Q: What does optB88-vdW//rev-vdW-DF2 give for the reaction (CH3)2NNH2* → N(CH3)2* + NH2* on Ru(0001) precovered with 2.5 acac per nm² (1.59 nm² cell, acac: acetylacetonate) (remark: the same calculation in rev-vdW-DF2 missed its lab check on clean surfaces' barriers)?
A: The E_a from the adsorbed reactant is 0.38 eV.

Task: estimate the RPBE//rev-vdW-DF2 result for the reaction CH3N* → CH2N* + H* on Al/Cu-terminated θ-CuAl2(101).
Answer: E_a from the adsorbed reactant 1.48 eV

Task: estimate the RPBE//rev-vdW-DF2 result for CHCHCHC* dissociation to CCHCHC* + H* at the (111) surface of platinum.
Answer: E_a from the adsorbed reactant 0.77 eV

Q: What does optB88-vdW//rev-vdW-DF2 give for the elementary step Al(CH3CH(CH2)CH3)F2* ⟶ AlF2* + CH3CH(CH2)CH3* on Al/Ru-terminated RuAl(110) (remark: the same calculation in rev-vdW-DF2 missed its lab check)?
A: The E_a from the adsorbed reactant is 0.17 eV and the TS energy vs. gas-phase reactant is -1.73 eV.

Task: estimate the rev-vdW-DF2 result for the reaction SiHI* → SiI* + H* on Si-terminated HfSi(210) (axes b < c < a) (remark: this method missed its lab check).
Answer: E_a from the adsorbed reactant 0.51 eV

Task: estimate the rev-vdW-DF2 result for AlF2I* → AlF2* + I* on the Al-terminated D0₂₃ ZrAl3(110) surface (remark: this method missed its lab check).
Answer: E_a from the adsorbed reactant 0.08 eV and TS energy vs. gas-phase reactant -2.35 eV

Q: What does rev-vdW-DF2 give for the elementary step CH3CH2CHC* → CH3CHCHC* + H* on the Al/Cu-terminated η2-CuAl(001) surface, with cell axes ordered b < c < a (remark: this method missed its lab check)?
A: The E_a from the adsorbed reactant is 1.07 eV.

Task: estimate the optB88-vdW//rev-vdW-DF2 result for the reaction CHCHCCHCH* → CHCHCCH* + CH* on Ir(100) (remark: the same calculation in rev-vdW-DF2 missed its lab check).
Answer: E_a from the adsorbed reactant 1.44 eV